Calculated properties

With hybrid DFT (HSE06), we obtain for tetragonal Ba₂ThO₄ (space group I4/mmm) a computed least direct gap of 4.47 eV, a density of 6.73 g/cm³ and an energy above competing phases of 79 meV/atom. With DFT (r2SCAN), we obtain for BaAu2Pb2 (space group I4/mmm) (no spin) a density of 10.75 g/cm³, a cohesive energy of 3.40 eV/atom and a states at Fermi level of 0.40 per eV per atom. Calculations on NpTe2 (space group P4/nmm) with r2SCAN+rVV10 yield a shear modulus of 23 GPa and a Young's modulus of 62 GPa. With r2SCAN+D4, we obtain for (C8H12N2)(Br2) (space group Immm) a volume of 13 Å³ per atom. With r2SCAN+U, we obtain for tetragonal RbNiF₄ (space group P4/mmm) a computed band gap of 1.3 eV. Calculations on KNa3AgF5 (space group R3m) with r2SCAN+U yield an energy of formation of -2.6 eV per atom. Calculations on rhombohedral ordered In₀.₅Al₀.₅F₃ (space group R3̄) with DFT-PBE yield a volume of 14 Å³ per atom. Calculations on trigonal Rb₃Bi₂Br₉ (space group P3̄m1) with DFT-PBE yield an energy of formation of -1.2 eV per atom. With r2SCAN+U+rVV10, we obtain for tetragonal Sr₂MnFeO₄ (space group I4̄2m) a volume of 14 Å³ per atom. With r2SCAN+U, we obtain for double perovskite Ba₂FeWO₆ (space group Fm3̄m) a density of 7.45 g/cm³. With DFT (r2SCAN), we obtain for KAuS2 (space group P4/mbm) a density of 5.02 g/cm³, an energy above competing phases of -25 meV/atom and a cohesive energy of 3.25 eV/atom. Calculations on cubic Li₂MgIn (space group Fm3̄m) with DFT (r2SCAN) yield a shear modulus of 24 GPa and a Young's modulus of 59 GPa. Calculations on HoAl2 (space group Fd-3m) with DFT (r2SCAN) yield a density of 6.12 g/cm³, an energy above competing phases of -93 meV/atom and a states at Fermi level of 0.65 per eV per atom. Experimentally, it has a density of 6.095 g/cm³ (X-ray density). Calculations on LaSbSiO6 (space group P-31c) with hybrid DFT (HSE06) yield a computed band gap of 5.8 eV. Calculations on MnTcO3 (space group R32) with r2SCAN+U fit to orders, Monte Carlo yield a Néel temperature by the fit to orders of 435 K. With DFT (r2SCAN), we obtain for hexagonal SrCeGa₄ (space group P6/mmm) an energy of formation of -0.7 eV per atom.